KRbTiCl5 (No. 25), 2/2 SL | r2SCAN | mean density of states in a window of roughly ±0.4 eV centred on E_F 0.264 states/eV per atom | electron spin polarization in an energy window around E_F 99.99 % | largest local spin magnetic moment μ_spin 0.874 μ_B
Zr2WGe2 (P4/mbm) | PET-MAD-S 1.6 (machine-learned potential) | K_0 142 GPa
Sc2AlGaN4 (Pm), 2 + 2 superlattice | r2SCAN | volume 12.5 A^3/atom
Ti5Cr (No. 189) | optB88-vdW (remark: doubtful: it includes the strain energy of another functional's geometry) | ΔH_f 0.15 eV/atom
W2B (No. 140) | BLYP | mean density of states in a window of roughly ±0.4 eV centred on E_F 0.552 states/eV per atom
Co4Si (I4/m) | PET-OMat-S (machine-learned potential) | K_0 183 GPa
HgSnSe (No. 67) | PBEsol | R(589 nm) 63.59 % | refractive index at 589 nm 4.284 | extinction coefficient at 589 nm 4.376 | refractive index at 193 nm 0.958 | extinction coefficient at 193 nm 1.669
Ga2Se2S (No. 109) | HSE06 | strong-absorption edge at α = 10 × 10⁴ cm⁻¹ 3.920 eV | R(589 nm) 16.52 % | refractive index at 589 nm 2.370 | extinction coefficient at 589 nm 0.000 | refractive index at 193 nm 2.685 | extinction coefficient at 193 nm 1.644